Calculated properties

In the lab, Fe2TiO4 (Fd-3m) shows a formation enthalpy of -1497.4 kJ/mol, or -2.2171 eV/atom (ulvospinel, 298.15 K). At the DFT-PBEsol level, Fe₂TiO₄ (iron titanium oxide) (Fd3̄m) shows a formation energy of -1.86 eV per atom. At the DFT-PBE level, Li2TaNbO6 (C2) (-4.5% biaxial strain in the (001) plane) shows an energy relative to the unstrained cell of 42.80 meV/atom and a mean in-plane stress, positive in tension of -13.01 GPa. At the CHGNet 0.3.0 (machine-learned potential) level, LaScHf₂O₇ (lanthanum scandium hafnium oxide) (C2) (-0.8% uniaxial strain along [010]) shows a volume of 16.3 Å³ per atom. According to HSE06@PBE, LaYO3 (P3m1) (at 10 GPa) has a calculated smallest direct gap of 6.176 eV. According to DFT-PBE, Pb₂NbZrO₆ (lead niobium zirconium oxide) (P4/mmm) (-3% biaxial strain in the (001) plane) has a density of states within about 0.2 eV of the Fermi level of 0.346 states/eV per atom, an energy relative to the unstrained cell of 29.21 meV/atom and a mean in-plane stress, positive in tension of -11.62 GPa. According to DFT-PBEsol, intermetallic Lu₂Zn₁₇ (R3̄m) (+2.4% biaxial strain in the (0001) plane, other dimensions held) has a density of states within about 0.4 eV of the Fermi level of 0.240 states/eV per atom, an energy relative to the unstrained cell of 12.05 meV/atom and a mean in-plane stress, positive in tension of 5.034 GPa. At the PET-MAD-S 1.6 (machine-learned potential) level, wurtzite SnC (P6₃mc) (+0.75% biaxial strain in the (0001) plane) shows a volume of 16.3 Å³ per atom. According to LDA+U, ZnCl2 (R-3m) (on the lattice of MnCl2) has a mean electron effective mass of 0.35 electron masses.